Calculated properties

MgY3Pd2CuAl2 [No. 38], Cu_Pd (q = 0), relative to the pure elements, supercell of 36 atoms
functional: WC
remark: doubtful: it includes the strain energy of another functional's geometry
defect formation energy: 1.45 eV

Ga7As5Sb2 [No. 1], Ga_As (q = 0) (site 3 of 5), relative to the pure elements, supercell of 28 atoms
functional: optB88-vdW
remark: doubtful: it includes the strain energy of another functional's geometry
defect formation energy: 1.43 eV

Ge6STe5 [P1], neutral Te-on-Ge antisite (site 5 of 6), 24-atom cell, from the pure elements
functional: PET-OMat-S (machine-learned potential)
defect formation energy: 0.82 eV

Pb2CdSeTe2 [No. 156], V_Te (q = 0) (next to 3 Cd and 3 Pb), relative to the pure elements, supercell of 24 atoms
functional: r2SCAN
defect formation energy: 2.13 eV

KGaCr2O8 [No. 12], K_i (q = 0), relative to the pure elements, supercell of 36 atoms
functional: PBEsol
defect formation energy: -1.93 eV

YPt2Ge [No. 194], Ge_Y (q = 0), relative to the pure elements, supercell of 32 atoms
functional: HSE06
remark: doubtful: it includes the strain energy of another functional's geometry
defect formation energy: 3.56 eV

VRu3Si2 [No. 123], Ru_V (q = 0), relative to the pure elements, supercell of 24 atoms
functional: r2SCAN+rVV10
remark: doubtful: it includes the strain energy of another functional's geometry
defect formation energy: 1.18 eV

WVS2Se2 [No. 156], v_S (q = 0) (site 3 of 4), relative to the pure elements, supercell of 36 atoms
functional: r2SCAN
remark: doubtful: it includes the strain energy of another functional's geometry
defect formation energy: 1.58 eV